DFT results

We ran GGA-PBEsol on Co4NiSi10 (Immm) (at 2 GPa) and found that its calculated electronic band gap is 0.00 eV.